{"compound": "a-InGaZnO (In:Ga:Zn = 3:2:1)", "system": "Ga atom (bonded to 4 O; 2.79 Å from the defect) at interstitial H (charge +1; as a hydroxyl; nearest metals Ga at 2.4 Å, Zn at 2.7 Å, In at 2.7 Å, Ga at 2.8 Å and In at 3.2 Å)", "method": "DFT (r2SCAN)", "remark": "such values missed their lab check; a learned potential made the glass", "⁷¹Ga C_Q [MHz]": 8.8, "EFG asymmetry parameter η": 0.64}
{"compound": "amorphous Ga-Zn oxide (Ga:Zn = 5:1)", "system": "Ga atom (bonded to 4 O at 1.83 to 1.89 Å) (the lower in coupling of 2 such), defect-free, quenched sample 3", "method": "HSE06 on r2SCAN geometries", "remark": "such values missed their lab check; a learned potential made the glass", "⁷¹Ga C_Q [MHz]": 12.1}